DFT results

LDA predicts that rock salt-type ZnS:Cd (50% of cations) (unstressed, disorder represented by a single Zn24Cd24S48 quasirandom cell) (remark: the same calculation in r2SCAN+rVV10 missed its lab check) has an energy relative to the wurtzite phase of 337.9 meV per formula unit.
harmonic transition-state theory on optB88-vdW//rev-vdW-DF2 gives the reaction CH3CH(CH3)O* → CH3C(CH3)O* + H* on Pt(111) (remark: the same calculation in rev-vdW-DF2 missed its lab check on barriers) a log10 of the forward rate constant in s⁻¹ (200 °C) of 12.3, a log10 of the forward rate constant in s⁻¹ (300 °C) of 12.5, a log10 of the forward rate constant in s⁻¹ (400 °C) of 12.6 and a log10 of the backward rate constant in s⁻¹ (300 °C, per site at unit coverages) of 5.8.
r2SCAN predicts that the 102 O atoms in amorphous indium gallium zinc oxide with an atomic ratio of In:Ga:Zn = 1:4:1 (quenched structure 5, no defects) (remark: not checked against measurements; a learned potential made the glass) has a mean initial-state O 1s binding-energy shift (of the 13 bonded to 2 Ga and 1 Zn, relative to the mean of all) of -0.24 eV, a mean initial-state O 1s binding-energy shift (of the 4 bonded to 2 Ga and 2 Zn, relative to the mean of all) of 0.33 eV, a mean initial-state O 1s binding-energy shift (of the 21 bonded to 3 Ga, relative to the mean of all) of 0.23 eV, a mean initial-state O 1s binding-energy shift (of the 4 bonded to 3 Ga and 1 Zn, relative to the mean of all) of 0.25 eV, a mean initial-state O 1s binding-energy shift (of the 3 bonded to 1 Ga and 2 Zn, relative to the mean of all) of -0.65 eV and a mean initial-state O 1s binding-energy shift (of the 5 bonded to 2 In and 1 Ga, relative to the mean of all) of -0.14 eV.
PBEsol on r2SCAN geometries gives an interstitial Mo atom in amorphous hydrogenated silicon nitride, a-SiN:H, containing 20 at.% H (lowest-energy site per supercell, averaged over supercells) (remark: not checked against measurements; the glass is a bond-switching model; this method may prefer other sites; the guest binds to a flaw of the glass in some cells) a transition level above valence band (+3/+2) of 0.07 eV.
ωB97M-V//ωB97X-D3(BJ) predicts that gaseous WOCl4(thf) (name: tetrachlorooxo(tetrahydrofuran)tungsten) (remark: not checked against measurements) has an adiabatic ionization energy of 9.56 eV, a vertical electron affinity of 3.15 eV, an adiabatic electron affinity of 3.44 eV and an anion vertical detachment energy of 3.66 eV.
ωB97X-D3(BJ) predicts that the product complex for the gas-phase ligand-exchange reaction WH(CH3)5 + AlH3 → WH2(CH3)4 + AlH2(CH3) (multiplicity = 1) has a W-C distance (bond that the reaction breaks) of 4.10 Å, a W-C Mayer bond order (bond that the reaction breaks) of 0.00, a Al-H distance (bond that the reaction breaks) of 2.09 Å, a Al-H Mayer bond order (bond that the reaction breaks) of 0.13, a W-H distance (bond that the reaction forms) of 1.71 Å and a W-H Mayer bond order (bond that the reaction forms) of 0.77.
r2SCAN on HSE06 geometries gives O_N–Si_B in h-boron nitride (at the measured lattice, charge -1, spin 1/2, about C1 symmetry, nucleus: B with 3 N at 1.42 to 1.46 Å, 2.58 Å from the atom with the most spin) (remark: this charge is never the stable one) a quadrupole coupling eQVzz/h of ¹¹B of 3.73 MHz and a net spin on the atom (in its Voronoi cell) of 0.008 electrons.
HSE06 on r2SCAN geometries predicts that an O atom (bonded to 3 In and 1 Ga; 3.38 Å from the defect) at an O vacancy holding one H (charge -1; as H on metal; the missing O was bonded to 1 In, 1 Ga and 1 Zn; nearest metals Zn at 1.5 Å, Ga at 1.8 Å, In at 2.0 Å, Ga at 2.7 Å and Zn at 3.5 Å) in amorphous indium gallium zinc oxide with an atomic ratio of In:Ga:Zn = 2:1:1 (remark: such values missed their lab check; a learned potential made the glass; the structure isn't a minimum in HSE06; it may ionize in a larger cell; metals trap two of the electrons, and in HSE06 such forms are almost never as stable as charge +1) has a quadrupole coupling C_Q of ¹⁷O of -2.49 MHz.
HSE06 on r2SCAN geometries gives an O atom (bonded to 2 In and 1 Ga; 2.75 Å from the defect) at an O vacancy holding one H (charge +1; as H on metal; the missing O was bonded to 3 In and 1 Ga; nearest metals In at 2.0 Å, In at 2.1 Å, Ga at 2.4 Å, In at 2.6 Å and In at 3.8 Å) in amorphous In-Ga-O with In:Ga = 1:1 (remark: such values missed their lab check; a learned potential made the glass) a quadrupole coupling C_Q of ¹⁷O of 5.12 MHz.
HSE06 ΔSCF on r2SCAN+rVV10 geometries predicts that a C atom (in a molecule with no bond to the surface; bonded to 3 H and N; one of 4 alike) of intact adsorbed Mo(NtBu)2(NMe2)2 on β-Si3N4(0001) surface with 6.0 NH2 and 6.0 NH groups per nm² (adsorbate coverage of 0.67 per nm²) (remark: not checked against measurements) has a core-level C 1s binding-energy shift (relative to C bonded to 3 H and N in gaseous Mo(NtBu)2(NMe2)2) of -0.88 eV.
HSE06 predicts that C_Si–Mg_Si in 4H-silicon carbide (4H polytype, charge +1, spin 3/2, on the hexagonal site of Si and the quasi-cubic site of Si, about Cs symmetry, nucleus: Si with 4 C at 1.87 to 1.88 Å, 1.87 Å from the atom with the most spin) has a net spin on the atom (in its Voronoi cell) of 0.007 electrons, a net s spin on the atom (in its PAW sphere) of -0.004 electrons, a net p spin on the atom (in its PAW sphere) of -0.009 electrons and a net d spin on the atom (in its PAW sphere) of 0.010 electrons.
PBEsol ΔSCF on r2SCAN+rVV10 geometries gives a surface N atom (bonded to 2 H and Si, and to Ga of the adsorbate; donating an H bond to N; 0.1 Å below the adsorbate-free surface's top heavy atom) beside intact adsorbed GaEt3 on NH2/H-terminated Si(100)-(2×1) (one of each per dimer, all NH2 on the same side of the dimer row) (adsorbate coverage of 0.85 per nm²) (remark: its lab check passed, but had no case like this) a core-level N 1s binding energy (from the vacuum level of the adsorbate-free surface, calibrated to one measured line) of 402.89 eV.